Simulation summary

- MgAl10O16 (magnesium aluminum oxide) [R3m, No. 160], under uniaxial strain of +1.6% in the [1-100] direction: PBEsol computed band gap Eg 4.43 eV
- KCa2BiO5 (potassium calcium bismuth oxide) [Immm, No. 71]: DD-PBE0 computed band gap Eg 3.91 eV
- ordered ScInSe1.5Te1.5 [Pm, No. 6], under an applied pressure of 4 GPa: HSEsol computed band gap Eg 0.00 eV
- intermetallic Hf2RuAl3 [P63/mmc, No. 194], [11-20] axis strained by +3.6%, remaining dimensions unchanged: HSEsol computed band gap Eg 0.00 eV
- intermetallic MnFe2Pt [I-4m2, No. 119]: PBEsol (remark: not the ground state) computed band gap Eg 0.00 eV
- ordered ZnS0.75Se0.25 [P-4m2, No. 115]: N12 computed band gap Eg 2.18 eV
- PbZn4S3Se2 [C2/m, No. 12]: HSE06 computed band gap Eg 0.67 eV
- Zr5MoSi4 [P4/m]: optB88-vdW computed band gap Eg 0.00 eV